Calculated properties

1. cubic Mg3ZnN [Pm-3m, cubic]: r2SCAN heat of formation -0.38 eV/atom
2. monoclinic YSb3S6 [P2_1/m, monoclinic]: r²SCAN+rVV10 cell volume per atom 23.6 Å3/atom
3. tetragonal Al2BiAs [P-4m2, tetragonal]: G0W0 with spin-orbit coupling computed energy band gap 0.56 eV
4. rhombohedral La2ZnNiO6 [R-3, rhombohedral]: Meep, on r²SCAN+U with the gap of HSE06 extinction ratio of the wire-grid polariser at a wavelength of 365 nm 28.8 dB, transmission of the wire grid at 365 nm 65 %
5. monoclinic MgIrO4 [P2_1/c, monoclinic]: r2SCAN bulk modulus B 167 GPa
6. monoclinic ScZr2Te4 [C2/m, monoclinic]: PBEsol resistivity of a square wire of width 8 nm at 300 K 123.7 μΩ·cm
7. orthorhombic CsZnScTe3 [Cmcm, orthorhombic]: ensemble Monte Carlo (on r²SCAN's valleys corrected by HSE06) (remark: with couplings borrowed from higher states, still rising where the simulation ends) maximum of the electron velocity–field curve 0.73 10⁷ cm/s
8. tetragonal Ca3Ta2O8 [I4_1/a, tetragonal], (121) surface plane: r2SCAN ionisation energy 5.88 eV
9. orthorhombic ordered Sc0.5Al0.5N [Pmc2_1, orthorhombic], (110) surface plane: r2SCAN ionisation energy 4.43 eV
10. orthorhombic Na2AuP [Cmcm, orthorhombic]: HSE06 computed smallest valence-to-conduction band separation at the same k-point 0.81 eV
11. orthorhombic Ca2ZnSi [Amm2, orthorhombic], spin-orbit: if heavy: phonons alone in r²SCAN, at 300 K r2SCAN electron-phonon resistivity at 300 K, SOC-corrected where applicable 34.56 μΩ·cm, electron MFP at 300 K (r²SCAN, incl. SOC correction if any) 8.9 nm
12. orthorhombic LiMo2O4 [Imma, orthorhombic]: HSE06, on the structure from r²SCAN+U, of the electrons alone, at long wavelengths refractive index anisotropy (Δn) 0.170, real part of the refractive index 2.463